First-principles data

Calculations on hexagonal Al₅Ta (P6₃22) with WC (remark: doubtful: it includes the strain energy of another functional's geometry) yield an E_form of -0.2 eV per atom.

Calculations on orthorhombic nickel monosilicide (Pmmn) with r²SCAN (remark: doubtful: it includes the strain energy of another functional's geometry) yield an E_form of -0.4 eV per atom. In experiments on NiSi (Pnma), the formation enthalpy is -85.772 kJ/mol.